DFT results

- Sr in Im-3m, neutral H interstitial, 32-atom cell: GGA-PBEsol N(E) within ~0.4 eV of E$_{F}$ 1.333 states/eV per atom
- InGa$_{3}$AsSb$_{3}$ in Pmm2, neutral vacant Sb site (site 2 of 3), 32-atom supercell, referenced to the pure elements: PET-OMat-S (machine-learned potential) (remark: doubtful) formation energy E$_{f}$ 1.80 eV
- ScNbFeGe$_{2}$ in C2/m: HSE (remark: doubtful: the average over energy may be far from the value at the Fermi level itself, and can even change the other way) N(E) within ~0.4 eV of E$_{F}$ 0.480 states/eV per atom
- Sc$_{4}$SnC$_{2}$Sb in P$\bar{6}$m2, neutral vacant Sb site, 32-atom supercell, referenced to the pure elements: r²SCAN formation energy E$_{f}$ 1.58 eV
- Zr$_{3}$Ta$_{3}$Ir$_{2}$ in R32: HSE N(E) within ~0.4 eV of E$_{F}$ 0.555 states/eV per atom
- CaV3Sb4 in Fmmm, Ge substituting for Sb (6-fold site), 1 in 16: r²SCAN N(E) within ~0.4 eV of E$_{F}$ 0.688 states/eV per atom
- Hf$_{3}$RhCu$_{2}$, slab model of the (110) surface, ≈9-Å-thick layer, film plane {110} in the underlying cubic frame, outermost Cu exchanged for Ni: r²SCAN N(E) within ~0.2 eV of E$_{F}$ 0.753 states/eV per atom
- Ta$_{5}$W$_{4}$Pd in P4/mmm: GGA-PBEsol N(E) within ~0.4 eV of E$_{F}$ 0.757 states/eV per atom
- Sr$_{2}$Pt$_{3}$GaSi$_{4}$ in P$\bar{4}$m2, neutral Ga-on-Si antisite (site 2 of 3), 30-atom supercell, referenced to the pure elements: GGA-PBEsol formation energy E$_{f}$ 0.27 eV
- Cd$_{7}$S$_{5}$Se$_{2}$ in I$\bar{4}$m2, substitutional Sb impurity at the Se site, site fraction 1/4: HSE (remark: doubtful) substitution energy 2.54 eV
- AgIn$_{3}$As$_{2}$S$_{2}$ in P$\bar{4}$m2: r2SCAN+D3(BJ) theoretical energy gap between occupied and unoccupied states 0.184 eV
- TaAl6 in I4/mmm: r2SCAN+SOC mean atomic volume 16.2 A^3/atom
- MnPt$_{7}$Ge$_{2}$ in I4/mmm: r²SCAN mean atomic volume 16.0 A^3/atom
- BaPt$_{2}$Ga$_{2}$ in P4/nmm: r²SCAN E$_{form}$ -0.87 eV per atom
- TiV2 in Fd-3m, Nb substituting for Ti, 1 in 8: GGA-PBEsol substitution energy -0.50 eV
- CoNi$_{2}$B(110) surface in Cmcm, t$_{film}$ = 5.2 Å: GGA-PBEsol surface energy γ 2.80 J/m^2